Calculated properties

DFT-r2SCAN predicts that tetragonal Al2Tb3 (P4_2/mnm) has a plasma frequency of 1.16 eV, a root-mean-square Fermi velocity of 1.43 ×10⁵ m/s, a ρ0λ product of 57.2 ×10⁻¹⁶ Ω m², a min. plasma freq. of 1.09 eV, an ωp,max of 1.30 eV and a ρλ along the most favorable axis of 49.8 ×10⁻¹⁶ Ω m².
r2SCAN+rVV10 predicts that rhombohedral Bi6In8Ca (R-3) has a plasma frequency of 3.13 eV, a root-mean-square Fermi velocity of 5.45 ×10⁵ m/s, a ρ0λ product of 29.0 ×10⁻¹⁶ Ω m², a min. plasma freq. of 2.49 eV, an ωp,max of 3.40 eV and a ρλ along the most favorable axis of 25.3 ×10⁻¹⁶ Ω m².
DFT-r2SCAN predicts that orthorhombic Co6MnTi5 (Cmmm) has a plasma frequency of 2.92 eV, a root-mean-square Fermi velocity of 3.09 ×10⁵ m/s, a ρ0λ product of 19.5 ×10⁻¹⁶ Ω m², a min. plasma freq. of 2.85 eV, an ωp,max of 3.01 eV and a ρλ along the most favorable axis of 18.2 ×10⁻¹⁶ Ω m².
DFT-r2SCAN gives tetragonal AuCaSrBa2 (P4/mmm) a plasma frequency of 2.38 eV, a root-mean-square Fermi velocity of 3.91 ×10⁵ m/s, a ρ0λ product of 36.3 ×10⁻¹⁶ Ω m², a min. plasma freq. of 2.20 eV, an ωp,max of 2.47 eV and a ρλ along the most favorable axis of 34.4 ×10⁻¹⁶ Ω m².